Computed values

According to r2SCAN meta-GGA, La2Ni2Au [Cmmm] (-2.4% biaxial strain in the (001) plane) has an a-axis length of 3.874 Å, a b-axis lattice constant of 13.61 Å, a lattice parameter c of 3.967 Å, a D_calc of 9.400 g/cc, a mean NN distance of 2.669 Å and a shortest Au–neighbor distance in the first coordination shell of 2.691 Å.

According to r2SCAN meta-GGA, tetragonal Ti₃TaCoAl₅ [P4mm, no. 99] has a formation energy from the elements of -0.44 eV per atom.

At the LAK level, cubic Cr₃Ge [Pm3̄n, no. 223] shows an electronic density of states near the Fermi level (within about 0.2 eV) of 0.747 states/eV per atom.

At the MACE-MPA-0 (machine-learned potential) level, trigonal Ba₃Mn₂FeO₉ [P3m1, no. 156] (-1.5% biaxial strain in the (0001) plane) (remark: doubtful) shows an energy difference ΔE with respect to the unstrained lattice of 4.987 meV per atom and an average in-plane normal stress (+ tensile, − compressive) of -4.226 GPa.

According to SOGGA, 9R-ZnS has a VRH shear modulus G of 33.43 GPa, a VRH-averaged elastic modulus E of 88.14 GPa, a single-crystal elastic constant C11 of 128.5 GPa, a single-crystal elastic constant C12 of 62.47 GPa and a single-crystal elastic constant C13 of 49.12 GPa. When ZnS (cubic, F-43m) is measured, the shear modulus is 33 GPa (293 K, polycrystal average from single-crystal data). When ZnS (phase not stated) is measured, the Young's modulus is 74.5 GPa (CVD).

According to r²SCANh, rhombohedral Pb₂S₃ [R3̄, no. 148] has a calculated lowest direct bandgap of 0.933 eV.

At the TM level, CuVAl [I4mm] shows an electronic density of states near the Fermi level (within about 0.2 eV) of 0.535 states/eV per atom and an average v_F of 3.354 10⁵ m/s.

According to r2SCAN meta-GGA, cubic MgGa₃ [Pm3̄m, no. 221] (remark: doubtful) has an average v_F of 12.72 10⁵ m/s.

According to r²SCAN+D4, monoclinic C₁₄H₄Se₁₂ [P2₁, no. 4] (on the lattice of C14H4S12) has a directional harmonic mean hole mass ⟨1/m_h*⟩⁻¹ of 0.949 mₑ.

According to DFT (PBEsol), cubic MgCo₆GaC₂ [Fm3̄m, no. 225] (+3% uniaxial strain along [111], other dimensions held) has an electronic density of states near the Fermi level (within about 0.2 eV) of 0.742 states/eV per atom, a near-E_F spin polarization of -31.72 %, a largest atomic spin magnetic moment of 0.189 μB and a uniaxial normal stress (compression negative) of 10.04 GPa.

At the r2SCAN meta-GGA level, monoclinic Pd₄Ag₅ [C2/m, no. 12] (+1.5% biaxial strain in the (001) plane) shows an electronic density of states near the Fermi level (within about 0.2 eV) of 0.321 states/eV per atom, an energy difference ΔE with respect to the unstrained lattice of 3.476 meV per atom and an average in-plane normal stress (+ tensile, − compressive) of 2.177 GPa.

According to PET-OMat-S (machine-learned potential), hexagonal Nb₂Mn₃Au [P6₃/mmc, no. 194] has a cell volume per atom of 14.4 Å^3/atom.